compound & system & theory & remark & Hf 4f7/2 XPS peak position on a binding-energy scale zeroed at the adsorbate-free surface's vacuum level and calibrated with one measured line [eV] \\
\hline
hydroxylated monoclinic HfO2(-111), with 2.3 terminal OH and 2.3 bridging OH per nm² & surface Hf atom (bonded to 6 O, and to O of the adsorbate; 1.6 Å below the adsorbate-free surface's top heavy atom; one of 2 alike) beside intact adsorbed RuO4, coverage 0.76 per nm² & HSE06 ΔSCF on r2SCAN+rVV10 geometries & its lab check passed, but had no case like this; its calibration, in a metal, may not carry over; less sure for a transition metal in a compound & 21.29 \\